DFT results

TlYTe2 [P63/mmc] was studied in r²SCAN+rVV10, where its E_form equals -1.24 eV per atom. LuCoH4 [Cmcm] was studied in r2SCAN meta-GGA, where its E_form equals -0.41 eV per atom. K4MgCr2F11 [C2/c] was studied in r²SCAN+U, where its E_form equals -3.17 eV per atom. Nb3N4 [I-43d] was studied in r2SCAN meta-GGA, where its E_form equals -0.86 eV per atom. Within r²SCAN+rVV10, RbLiMn2P2 [P4/nmm] is found to have an E_form of -0.70 eV per atom. Within r2SCAN meta-GGA, KRuO3 [R-3] is found to have an E_form of -1.40 eV per atom. Within r2SCAN meta-GGA, ThFe2Ni3 [P6/mmm] is found to have an E_form of -0.17 eV per atom. Within r²SCAN+U, MoOF2 [Cc] is found to have an E_form of -2.46 eV per atom.